Calculated properties

compound, space group, case, method, remark, surface energy [J/m²]
Mo2Ni, I4/mcm, "(101) surface, 7.4 Å film", LDA, doubtful: it includes the strain energy of another functional's geometry, 3.13